First-principles data

Sb10F29 [Cm, no. 8] by HSE06 hybrid DFT => calculated least direct gap 3.28 eV, calculated band gap with spin-orbit coupling 3.22 eV
MgPdTeO6 [P321, no. 150] by DD-RSH-CAM with spin-orbit coupling => calculated excess of the least direct gap over the band gap by DD-RSH-CAM 0.00 eV
Mn8TiSi15O40 [P-1, no. 2] by r2SCAN+U (remark: the magnetic order is undecided) => net moment 0.00 μB per atom
TmI3 [Cmcm] by HSE06 hybrid DFT (remark: 4f levels left out) => calculated least direct gap 2.95 eV, calculated band gap with spin-orbit coupling 2.57 eV
Ca3ZrTi2N6 [Pmmn, no. 59], (001) surface plane by r2SCAN meta-GGA (remark: on (001), C next to Ca, H to Ca and N) => barrier to splitting gaseous CH4 in r2SCAN 0.48 eV, barrier to splitting adsorbed CH4 in r2SCAN 0.72 eV, transition-state energy for splitting CH4 in r2SCAN 0.48 eV
Ti2CrTc3 [Cmmm, no. 65] by r2SCAN meta-GGA => largest atomic moment 0.52 μB, magnetisation 0.02 T, size of the spin polarisation at Fermi level 14 %
BaAuSi [P213] by r2SCAN meta-GGA => volume 26.5 Å³ per atom
CuBe3 [P-4m2, no. 115] by r2SCAN meta-GGA => net moment 0.00 μB per atom
CaTb2S4 [I-42d, no. 122], (112) surface plane by r2SCAN meta-GGA => surface energy 0.75 J/m²
CsNd2CuSe3S [Cmcm, no. 63] by HSE06 hybrid DFT => volume 28.5 Å³ per atom
LuBeAlO4 [Pnma, no. 62] by HSE06 hybrid DFT => volume 10.1 Å³ per atom
Sr26SiO27 [R3m] by r2SCAN meta-GGA => volume 17.2 Å³ per atom
Ba2MnPd2 [P-3m1, no. 164] by r2SCAN meta-GGA => shear modulus 10 GPa, Young's modulus 25 GPa
Ba3AlN3 [P2_1/c, no. 14], (100) surface plane by the study of adsorption in HSE06+D4 (starting from r2SCAN+rVV10's structures) => adsorption energy of O by HSE06+D4 0.34 eV, adsorption energy of S by HSE06+D4 -2.33 eV, adsorption energy of O less that of S by HSE06+D4 2.67 eV
cubic antiperovskite Ni3CuN, double counting: fixed, kelvin: 600 by r2SCAN+DMFT at 600 K with a fixed double counting, paramagnetic => paramagnet's gap by DMFT 0.0 eV [experimental value: Ni3CuN (perovskite, Pm-3m): band gap 0 eV (a metal, no gap)]
RbSrGa(PO4)2 [C222, no. 21] by r2SCAN, with faces that a learned potential relaxed and DFT didn't => formation energy of a 5 nm particle, from slabs that a learned potential relaxed and DFT didn't -2.488 eV per atom
monoclinic WO3 [P2_1/c, no. 14] by r2SCAN+U => bulk modulus 41 GPa [experimental value: bulk modulus 27 GPa]
BeMoO4 [I-4, no. 82] by DD-r2SCANH with spin-orbit coupling => excess of the least direct gap over the band gap by DD-r2SCANH 0.00 eV
Nb5Ge4 [P1, no. 1] by r2SCAN meta-GGA => volume 17.1 Å³ per atom
Mn8Co13Sb8 [R3m, no. 160] by r2SCAN meta-GGA => volume 14.1 Å³ per atom
CuAl3PN5 [P2_1, no. 4] by r2SCAN meta-GGA => bulk modulus 215 GPa
Zn2ZrTiN4 [P3m1, no. 156] by HSEsol => volume 11.2 Å³ per atom
ThCr2Si2-type LuIr2Si2 [I4/mmm, no. 139], (103) surface plane by r2SCAN meta-GGA => work function 4.49 eV
LiCaSb [F-43m, no. 216] by r2SCAN+rVV10 => energy of formation -0.94 eV per atom